| compound | space group | method | atomic volume [A^3/atom] |
|---|---|---|---|
| Hg2GaC | P21/c | r2SCAN | 21.0 |
| PbPtO2 | Imma | r²SCAN+rVV10 | 15.1 |
| Cs2CdGeTe4 | Fddd | r²SCAN+rVV10 | 42.1 |
| CoZn2Sn | P42/mnm | r2SCAN | 17.0 |
| Li5CuO3 | P3m1 | r²SCAN+U | 8.5 |
| TcGe | Pnma | r2SCAN | 15.2 |
| CaHfZrN3 | C2/m | PBEsol | 12.3 |
| Ca3YSi4 | Pmm2 | r2SCAN | 23.1 |